{"formula": "tetragonal Cs2AgHgF6", "sg": "No. 139", "xc": "DFT-r2SCAN", "cesium electric field gradient (Vzz) [×10²¹ V/m²]": -0.43, "cesium electric field gradient (EFG) asymmetry parameter": 0.00, "Cs quadrupolar coupling magnitude [MHz]": 0.036, "highest nuclear quadrupole resonance frequency of cesium [MHz]": 0.008, "silver electric field gradient (Vzz) [×10²¹ V/m²]": -10.2, "silver electric field gradient (EFG) asymmetry parameter": 0.00}